Simulation summary

Compound & Symmetry & System & Theory & Result \\
\hline
Al$_4$Ga$_4$N$_7$As & Pm & pressure: 4.5 GPa & PBE & longest As–neighbour distance in the first coordination sphere 2.304 Å; volume change -2.815 % \\
In$_6$PAs$_4$Sb & Pm & -2% isotropic strain within the (001) plane & r2SCAN & longest As–neighbour distance in the first coordination sphere 2.659 Å; ε$_{zz}$ (z normal to the (001) plane) 1.198 % \\
As$_2$Se$_3$ & C2/m & -2% axial strain in the [001] direction & PBE+D3(BJ) & longest As–neighbour distance in the first coordination sphere 2.763 Å; mean transverse normal strain 0.509 % \\
ordered InP$_{0.25}$As$_{0.75}$ & Cmm2 & +1.2% isotropic strain within the (100) plane & PBE & longest As–neighbour distance in the first coordination sphere 2.697 Å; ε$_{zz}$ (z normal to the (100) plane) -0.845 % \\